{"compound": "cubic C (carbon)", "space_group": "Fd-3m", "system": "C interstitial at the interstitial-type Frank partial dislocation, Burgers vector 1/3⟨111⟩, line along ⟨110⟩, fault plane (111), core structure: 5/7 ring, with every atom fourfold, one defect per 10.1 Å of line", "method": "r2SCAN", "remark": "this method missed its lab check in Si", "segregation energy to the dislocation for charge state 0, sign chosen so that positive means attraction [eV]": 7.92, "segregation energy to the dislocation for charge state +1, sign chosen so that positive means attraction [eV]": 8.17, "segregation energy to the dislocation for charge state -1, sign chosen so that positive means attraction [eV]": 8.69}
{"compound": "cubic GaAs (gallium arsenide)", "space_group": "F-43m", "system": "Ni in an interstitial site at the As core of the perfect 60° dislocation, Burgers vector 1/2⟨110⟩, line along ⟨110⟩, glide plane (111), core structure: glide set, with a 5/7 ring and a single period, one defect per 16.0 Å of line", "method": "HSE06 on r2SCAN geometries", "remark": "the same calculation in r2SCAN missed its lab check in Si", "segregation energy to the dislocation for charge state 0, sign chosen so that positive means attraction [eV]": 1.17, "segregation energy to the dislocation for charge state +1, sign chosen so that positive means attraction [eV]": 1.24}
{"compound": "Si", "space_group": "Fd-3m", "system": "Au on Si's site at the perfect screw dislocation, Burgers vector 1/2⟨110⟩, line along ⟨110⟩, core structure: glide set, reconstructed with a double period, one defect per 15.4 Å of line", "method": "dielectric-dependent r2SCAN hybrid on r2SCAN geometries", "remark": "the same calculation in r2SCAN missed its lab check", "segregation energy to the dislocation for charge state 0, sign chosen so that positive means attraction [eV]": 1.60}
{"compound": "InP", "space_group": "F-43m", "system": "Ge on In's site at the P core of the Lomer edge dislocation, Burgers vector 1/2⟨110⟩, line along ⟨110⟩, glide plane (001), core structure: 5/7 ring, one defect per 16.7 Å of line", "method": "HSE06 on r2SCAN geometries", "remark": "the same calculation in r2SCAN missed its lab check in Si; includes the potential of a charged line, which depends on the cell; the crystal between the cell's cores is strongly sheared", "segregation energy to the dislocation for charge state +1, sign chosen so that positive means attraction [eV]": 0.61}
{"compound": "BAs", "space_group": "F-43m", "system": "In on B's site at the B core of the 90° Shockley partial, Burgers vector 1/6⟨112⟩, line along ⟨110⟩, glide plane (111), core structure: glide set, with the double-period reconstruction, one defect per 13.5 Å of line", "method": "dielectric-dependent r2SCAN hybrid on r2SCAN geometries", "remark": "the same calculation in r2SCAN missed its lab check in Si", "segregation energy to the dislocation for charge state 0, sign chosen so that positive means attraction [eV]": 1.51}
{"compound": "SiC", "space_group": "F-43m", "system": "Sn on Si's site at the C core of the 90° Shockley partial, Burgers vector 1/6⟨112⟩, line along ⟨110⟩, glide plane (111), core structure: glide set, with the double-period reconstruction, one defect per 12.3 Å of line", "method": "dielectric-dependent r2SCAN hybrid on r2SCAN geometries", "remark": "the same calculation in r2SCAN missed its lab check in Si", "segregation energy to the dislocation for charge state 0, sign chosen so that positive means attraction [eV]": 1.03}
{"compound": "hexagonal Ti (titanium)", "space_group": "P63/mmc", "system": "Ta_Ti at an edge ⟨a⟩ dislocation with a prismatic glide plane, Burgers vector 1/3⟨11-20⟩, line along [0001], glide plane (1-100), one defect per 9.2 Å of line", "method": "RPBE on PBEsol geometries", "remark": "the same calculation in r2SCAN missed its lab check in other metals", "defect–dislocation binding energy, positive for attraction [eV]": 0.17}
{"compound": "cubic GaP (gallium phosphide)", "space_group": "F-43m", "system": "In substituting for Ga at the P core of a 90° Shockley partial, Burgers vector 1/6⟨112⟩, line along ⟨110⟩, glide plane (111), core structure: glide set, with the double-period reconstruction, one defect per 15.4 Å of line", "method": "HSE06 on r2SCAN geometries", "remark": "the same calculation in r2SCAN missed its lab check in Si; the core shifts or is rebuilt, so it depends on the defects' spacing; includes the potential of a charged line, which depends on the cell", "E_b to the dislocation (E_b > 0 attractive), E_F at midgap, q_core = -2, q_bulk = 0 [eV]": 0.45}
{"compound": "GaN", "space_group": "P63mc", "system": "Li on Ga's site at the threading screw (c-type) dislocation, Burgers vector [0001], line along [0001], lowest core structure found, one defect per 10.4 Å of line", "method": "r2SCAN", "remark": "this method missed its lab check in Si", "E_b to the dislocation (E_b > 0 attractive), E_F − E_VBM = 1.02 eV [eV]": 3.67, "E_b to the dislocation (E_b > 0 attractive), E_F − E_VBM = 2.25 eV [eV]": 1.43}
{"compound": "cubic GaSb (gallium antimonide)", "space_group": "F-43m", "system": "Ge substituting for Sb at the Ga core of a 30° Shockley partial, Burgers vector 1/6⟨112⟩, line along ⟨110⟩, glide plane (111), core structure: glide set, with its core atoms paired along the line, one defect per 17.3 Å of line", "method": "dielectric-dependent r2SCAN hybrid on r2SCAN geometries", "remark": "the same calculation in r2SCAN missed its lab check in Si; only the best place tried, as it's hardly bound or is repelled; includes the potential of a charged line, which depends on the cell; an electronic state is unsure", "segregation energy to the dislocation for charge state -1, sign chosen so that positive means attraction [eV]": -0.04}
{"compound": "cubic Al (aluminum)", "space_group": "Fm-3m", "system": "interstitial aluminum atom at the 1/2⟨110⟩ edge dislocation, Burgers vector 1/2⟨110⟩, line along ⟨112⟩, glide plane (111), one defect per 9.8 Å of line", "method": "PBEsol", "remark": "the same calculation in r2SCAN missed its lab check; may not be converged with the cell's size", "defect–dislocation binding energy, positive for attraction [eV]": 2.17}
{"compound": "cubic Au (gold)", "space_group": "Fm-3m", "system": "substitutional Fe on the Au site at the 1/2⟨110⟩ 60° dislocation, Burgers vector 1/2⟨110⟩, line along ⟨110⟩, glide plane (111), one defect per 8.7 Å of line", "method": "RPBE on PBEsol geometries", "remark": "the same calculation in r2SCAN missed its lab check in other metals", "defect–dislocation binding energy, positive for attraction [eV]": 0.05}
{"compound": "hexagonal AlN (aluminum nitride)", "space_group": "P63mc", "system": "H_i at the threading screw dislocation (b = c), Burgers vector [0001], line along [0001], lowest core structure found, one defect per 10.0 Å of line", "method": "HSE06 on r2SCAN geometries", "remark": "the same calculation in r2SCAN missed its lab check in Si", "E_b to the dislocation (E_b > 0 attractive), E_F − E_VBM = 1.8 eV [eV]": 2.36, "E_b to the dislocation (E_b > 0 attractive), E_F − E_VBM = 3.94 eV [eV]": 2.47}
{"compound": "cubic Rh (rhodium)", "space_group": "Fm-3m", "system": "Y solute substituting for Rh at the edge dislocation with Burgers vector 1/2⟨110⟩, Burgers vector 1/2⟨110⟩, line along ⟨112⟩, glide plane (111), one defect per 9.3 Å of line", "method": "r2SCAN on PBEsol geometries", "remark": "this method missed its lab check in other metals", "defect–dislocation binding energy, positive for attraction [eV]": 1.23}
{"compound": "cubic AlAs (aluminum arsenide)", "space_group": "F-43m", "system": "substitutional S on the As site at the As-core 30° Shockley partial, Burgers vector 1/6⟨112⟩, line along ⟨110⟩, glide plane (111), core structure: glide set, with its core atoms paired along the line, one defect per 16.1 Å of line", "method": "dielectric-dependent r2SCAN hybrid on r2SCAN geometries", "remark": "the same calculation in r2SCAN missed its lab check in Si; includes the potential of a charged line, which depends on the cell", "E_b to the dislocation (E_b > 0 attractive), E_F at midgap, q_core = -1, q_bulk = +1 [eV]": 1.18}
{"compound": "cubic Ir (iridium)", "space_group": "Fm-3m", "system": "substitutional Re on the Ir site at the 1/2⟨110⟩ 60° dislocation, Burgers vector 1/2⟨110⟩, line along ⟨110⟩, glide plane (111), one defect per 8.1 Å of line", "method": "RPBE on PBEsol geometries", "remark": "the same calculation in r2SCAN missed its lab check in other metals", "defect–dislocation binding energy, positive for attraction [eV]": 0.22}
{"compound": "cubic Ge (germanium)", "space_group": "Fd-3m", "system": "S_Ge at a Lomer edge dislocation, Burgers vector 1/2⟨110⟩, line along ⟨110⟩, glide plane (001), core structure: 5/7 ring, one defect per 16.1 Å of line", "method": "r2SCAN", "remark": "this method missed its lab check in Si; may be much too strong, as the cell's other dislocations add to the shear; the clean dislocation would itself be charged; the crystal between the cell's cores is strongly sheared", "segregation energy to the dislocation for charge state +2, sign chosen so that positive means attraction [eV]": 1.01}
{"compound": "cubic Ta (tantalum)", "space_group": "Im-3m", "system": "Co solute substituting for Ta at the edge dislocation with Burgers vector 1/2⟨111⟩, Burgers vector 1/2⟨111⟩, line along ⟨112⟩, glide plane (110), one defect per 8.0 Å of line", "method": "RPBE on PBEsol geometries", "remark": "the same calculation in r2SCAN missed its lab check", "defect–dislocation binding energy, positive for attraction [eV]": 0.84}